Q: What does PW91 give for orthorhombic Co2CSe (100) (space group Pmn2_1, No. 31) (t_film = 8.3 Å)?
A: The density of states within about 0.2 eV of the Fermi level is 0.531 states/eV per atom.